Crystal; Space group; System; Method; Atomic volume [Å3/atom]
Sr2SbI; R-3m; -; r2SCAN meta-GGA; 40.3
Sc2Pd2Pb; P4/mbm; -1.5% biaxial strain in the (110) plane; HSE06 hybrid DFT; 19.2